First-principles data

Cu2O(100) with 5.6 bridging OH/nm² (model of native copper oxide), bis(cyclopentadienyl)dimethylhafnium adsorbed, 1.43 nm² cell
functional: transition-state theory on r2SCAN+rVV10
remark: not checked against measurements
Arrhenius activation energy of molecular desorption (250 °C): 0.87 eV
log10 of the prefactor of molecular desorption in s⁻¹ (250 °C): 17.5
log10 of the rate constant of molecular desorption in s⁻¹ (150 °C): 7.1
log10 of the rate constant of molecular desorption in s⁻¹ (250 °C): 9.1
log10 of the rate constant of molecular desorption in s⁻¹ (350 °C): 10.4
log10 of the rate constant of molecular desorption in s⁻¹ (450 °C): 11.4

an interstitial O2 molecule in amorphous InGaZnO4, at a site beside a void where it rests at charge 0 as a triplet O2 molecule, with O bonded to no metal, and O bonded to no metal
functional: r²SCAN
remark: a learned potential made the glass; not checked against measurements, and a related check on crystals missed; one site in one model; includes a lasting rearrangement of the glass
transition level below conduction band (0/-2): 0.29 eV
transition level below conduction band (0/-1): 0.30 eV
transition level below conduction band (-1/-2): 0.28 eV

amorphous phase of In-Ga-Zn-O with 1:2:1 cation stoichiometry, O atom (bonded to 4 Ga at 1.93 to 2.33 Å), defect-free, quenched sample 1
functional: LAK on r2SCAN geometries
remark: such values missed their lab check; a learned potential made the glass
quadrupole coupling C_Q of ¹⁷O: 3.01 MHz

the gas-phase dissociative ionization e⁻ + MnH(CO)2 → MnH(CO) + CO⁺ + 2 e⁻
functional: B2GP-PLYP-D3(BJ)//ωB97X-D3(BJ)
remark: not checked against measurements; a ground state's spin is unsure; spin-contaminated
thermochemical threshold energy at 0 K: 14.69 eV

bare C54-TiSi2(001), reaction C3H9Si* + H2O → C3H10Si + OH* at a full inhibitor layer of (dimethylamino)trimethylsilane (bound by SiMe3(NMe2) → SiC3H9* + C2H6N*; 1.3 per nm²), 1.57 nm² cell
functional: optB88-vdW//r2SCAN+rVV10
remark: r2SCAN+rVV10 missed its lab check on layers' densities and losses; the slab has a lower form
activation barrier (from the adsorbed state): 0.53 eV
transition-state energy (relative to the separated reactants): -0.10 eV
reaction energy (from the separated reactants to the adsorbed products): -1.42 eV
reaction energy (from the separated reactants to the separated products): -0.67 eV
desorption energy of the gaseous product: 0.75 eV

α-cristobalite SiO2 (101) with silanol number α_OH = 4.9 nm⁻² (single silanols), intact adsorbed ZrCl4, coverage 0.61 per nm²
functional: r2SCAN on r2SCAN+rVV10 geometries
shift of the vacuum level by the adsorbate (relative to the adsorbate-free surface): 0.70 eV

the 180° domain wall on (21-30) in wurtzite AlP, an IDB* with a kink every 2½ cells, whose step moves those kinks, at -3% biaxial strain across the polar axis
functional: LDA on r2SCAN+rVV10 geometries
remark: not checked against measurements
wall energy: 290.8 mJ/m²
barrier for the whole wall to move one step: 186.7 mJ/m²

BCl3 adsorbed on the Ni (111) facet
functional: detailed balance with unit sticking on r2SCAN+rVV10//rev-vdW-DF2
remark: the same calculation in rev-vdW-DF2 missed its lab check on binding energies
log10 of the desorption rate constant in s⁻¹ (200 °C): 0.2
log10 of the desorption rate constant in s⁻¹ (300 °C): 2.9
log10 of the desorption rate constant in s⁻¹ (400 °C): 4.8

Nb (space group Im-3m), As on Nb's site
functional: LAK + defect scattering theory
residual resistivity in the dilute limit: 5.63 μΩ cm per at.%

the C40 TaSi2(0001) / 6.7 F atoms per nm² / C40 TaSi2(0001) junction, listed from the bottom up, close-packed rows parallel
functional: RPBE
remark: the same calculation in r2SCAN missed its lab check; an idealized interface; the parted faces rebuild
work of separation (at the weakest cut): 0.73 J/m²

bare Cu(111) surface, reaction [C4H9S]* + AlMe2(OiPr) → Me* + [C4H9S]AlMe(OiPr) (AlMe2(OiPr) = isopropoxodimethylaluminium) at a full inhibitor layer of butanethiol (bound by BuSH → C4H9S* + ½ H2; 6.1 per nm²), less one molecule per cell,, 1.48 nm² cell
functional: optB88-vdW//r2SCAN+rVV10
remark: not checked against measurements; an unconfirmed saddle
transition-state energy (relative to the separated reactants): 0.04 eV
activation barrier (from the adsorbed state): 0.99 eV

reaction Al(CH3)2(Cp)* → Al(CH3)2* + (Cp)* on Al/Sc-terminated Al3Sc(111)
functional: RPBE//rev-vdW-DF2
activation barrier from the adsorbed reactant: 0.14 eV
energy of the transition state relative to the gas-phase reactant: 0.16 eV

gas-phase dissociative electron attachment e⁻ + Sn(NEtMe)3 → Sn(NEtMe)2⁻ + NEtMe
functional: PBE0-D3(BJ)//ωB97X-D3(BJ)
remark: not checked against measurements
thermochemical threshold energy at 0 K: 0.26 eV

Nb2P (space group Pmma, no. 51)
functional: rev-vdW-DF2
highest phonon frequency, without LO-TO splitting: 447 cm-1
zero-point energy: 0.044 eV/atom
vibrational entropy at 298 K per mole of formula units: 76.6 J/(mol K)

the reaction Ru(C2H5)Cp(CO)2(g) + 7 NH3(g) → Ru(s) + 7 HCN(g) + 2 CO(g) + 12 H2(g)
functional: ωB97M-V with measured sublimation enthalpies
remark: this method missed its lab check
reaction enthalpy at 298 K: 13.39 eV

CoSi2 (space group Fm-3m, no. 225), fluorite-type structure, in shear on (111) along [-1-12], other stresses relaxed
functional: PBEsol
true shear stress (at 1.4% shear strain): 0.82 GPa
true shear stress (at 3.5% shear strain): 1.95 GPa
true shear stress (at 7% shear strain): 3.58 GPa
true shear stress (at 10.5% shear strain): 4.83 GPa

GeP3 (space group R-3m, no. 166), r2SCAN structure
functional: r2SCAN + SOC
mean Fermi velocity: 8.53 ×10⁵ m/s

aqueous cleavage of the Ti-N bond of Ti(NH2)3-NHTi(NH2)3 (a cluster model of a nitrogen-rich nitride of Ti) by F⁻, 3 further explicit waters, etchant at 1 mol/L, a path on which the metal first binds the new group
functional: ωB97M-V/C-PCM//B3LYP-D4
remark: this method missed its lab check; the change with temperature is unreliable; rough, as its top isn't a saddle; the metal has fewer neighbors than in many solids, so may react far more easily than its film; the metal may hold too few waters; ωB97M-V's barriers on metals are below measured ones; forms with a further bridge, which can be much lower, were left out
log10 of the Eyring rate per bond in s⁻¹ (80 °C, 1 mol/L of etchant): 8.1

near-interface Si dangling bond with three O neighbours in SiO2/Si(001) (model 2), 2.6 Å into the amorphous SiO2 from interface 1, total charge 0, reaction: Si• + H2 → Si-H + H
functional: RPBE
remark: one path at one site in one model; the reactants have a lower arrangement; the products have a lower arrangement; the same calculation in HSE06 missed its lab check
reaction energy (final less initial state): 0.28 eV

gas-phase reaction [BCl2Br]2 → 2 BCl2Br
functional: PBE0-D3(BJ)
remark: not checked against measurements; the dimer is a loose pair
dissociation enthalpy at 298 K: 9.6 kJ/mol
reaction entropy at 298 K and 1 bar: 150 J/(mol K)

Ge–O bond cleavage in Ge(OH)3-OGeH3 (a cluster model of GeO2) by HF together with H3O⁺ in aqueous solution, 3 further explicit waters, etchant at 1 mol/L, its parts already together, associative path
functional: PBE0-D3(BJ)/SMD//B3LYP-D4
remark: this method missed its lab check
Gibbs energy barrier at 25 °C (largest rise from the reactants or any minimum reached first): 38.8 kJ/mol
log10 of the Eyring rate per bond in s⁻¹ (25 °C, 1 mol/L of preassociated etchant): 6.0

aluminum and tantalum co-doped o-HfO2 (Pbcn), dopant contents 6.25% Al and 6.25% Ta of cation sites, stress-free, one quasi-random Hf28Al2Ta2O64 cell
functional: r2SCAN+rVV10
volume per cation site: 35.59 Å³

SF4 precursor or reactant on a fluorinated monoclinic HfO2(-111) surface with 18.3 fluorine atoms per nm², coverage 0.76 per nm², intact
functional: ωB97M-V//r2SCAN+rVV10
remark: not checked against measurements; partly dissociated, with a bond stretched by over 18%; the surface is metastable, as it has a lower form; at best metastable, as a reacted form is lower in r2SCAN+rVV10; a bond of the surface opens
adsorption energy (negative if bound): -1.01 eV

3C-SiC (space group F-43m), Fe on Si's site
functional: r2SCAN with HSE06 band edges
remark: less sure for a partly filled d or f shell; this method missed its lab check
transition level above valence band (+2/+1): 0.42 eV
transition level below conduction band (+2/+1): 1.81 eV
transition level above valence band (+1/0): 1.01 eV
transition level below conduction band (+1/0): 1.22 eV
transition level above valence band (0/-1): 1.54 eV
transition level below conduction band (0/-1): 0.69 eV